{"formula": "low-cristobalite SiO2(101) (single-silanol coverage: 4.9 nm⁻²)", "case": "band of the O-H stretch of OH bonded to Hf (the 3rd highest in wavenumber of 3 such; one mode per cell) at the reacting site before the step Hf-O-H* + SiH3(NiPr2) → Hf-O-SiH3* + HNiPr2 (earlier: HfCl4 binds at O-H and loses Cl as HCl, then H2O replaces the grafted group's Cl with OH, releasing HCl (three times)), lateral cell size 1.6 nm²", "xc": "r²SCAN+rVV10", "remark": "not checked against measurements", "IR intensity per cell with the field normal to the surface [km/mol]": 20}
{"formula": "hydroxylated α-Al2O3(0001), with 15.3 bridging OH per nm²", "case": "band of the rock of CH3 bonded to N (mixed with the antisymmetric deformation of CH3 bonded to N; the highest in wavenumber of 3 such; one mode per cell) at the reacting site after the step O-H* + SiMe2(NMe2)2 → O-SiMe2(NMe2)* + HNMe2, 1.4 nm² cell", "xc": "r²SCAN+rVV10", "remark": "not checked against measurements; the product may have lower forms", "IR intensity per cell with the field normal to the surface [km/mol]": 4.7}
{"formula": "2×1-reconstructed (100) face of silicon with one hydrogen atom chemisorbed on every dimer atom", "case": "band of the Si-H stretch of SiH bonded to three Si (8 modes per cell), lateral cell size 1.2 nm²", "xc": "r²SCAN+rVV10", "remark": "not checked against measurements; this method's intensities are noisy on Si and Ge, and weak ones by twofold or more", "IR intensity per cell with the field normal to the surface [km/mol]": 150}
{"formula": "β-Si3N4(0001) surface terminated with 6.0 NH2 and 6.0 NH per nm²", "case": "band of the C-H stretch of CH3 bonded to N (the higher in wavenumber of 2 such; 2 modes per cell) at the reacting site after the step N-H* + SiMe3(NMe2) → N-SiMe2(NMe2)* + CH4, lateral cell size 1.5 nm²", "xc": "r²SCAN+rVV10", "remark": "not checked against measurements; the product may have lower forms", "IR intensity per cell with the field normal to the surface [km/mol]": 4.0}
{"formula": "Ge(111):H", "case": "band of the bend of GeH bonded to three Ge (2 modes per cell) at the reacting site before the step GeH3(g) + H* → GeH4(g) (at a surface Ge atom), lateral cell size 1.2 nm²", "xc": "PBEsol", "remark": "not checked against measurements", "IR intensity per cell with the field normal to the surface [km/mol]": 0.0}
{"formula": "clean Si0.5Ge0.5(001)-2×1", "case": "band of the scissor of AsH2 bonded to Si (one mode per cell) at the reacting site after the step AsH3(g) → AsH2* + H* (at the two atoms of one dimer (bare Si and bare Si)), 2.5 nm² cell", "xc": "rev-vdW-DF2", "remark": "not checked against measurements; the product may have lower forms", "IR intensity per cell with the field normal to the surface [km/mol]": 0.7}
{"formula": "AlN(0001) surface with 75% of the surface Al sites terminated by NH2 and 25% by NH3", "case": "band of the symmetric N-H stretch of weakly hydrogen-bonded NH2 bonded to Al (6 modes per cell), lateral cell size 1.0 nm²", "xc": "PBEsol", "remark": "not checked against measurements; the slab has an unscreened polarization field", "IR intensity per cell with the field normal to the surface [km/mol]": 0.2}
{"formula": "aminated monoclinic HfO2(001), with 3.8 bridging NH2 and 3.8 bridging OH per nm²", "case": "band of the rock of NH2 bonded to two Hf (4 modes per cell), lateral cell size 1.1 nm²", "xc": "rev-vdW-DF2", "remark": "not checked against measurements", "IR intensity per cell with the field normal to the surface [km/mol]": 0.9}
{"formula": "clean AlAs(110)", "case": "band of the As-H stretch of AsH bonded to Al and C (one mode per cell) at the reacting site after the step AsH2C(CH3)3(g) → AsHC(CH3)3* + H* (at two bonded surface atoms (bare Al and bare As)), lateral cell size 1.4 nm²", "xc": "PBEsol", "remark": "not checked against measurements; the product may have lower forms", "IR intensity per cell with the field normal to the surface [km/mol]": 2.1}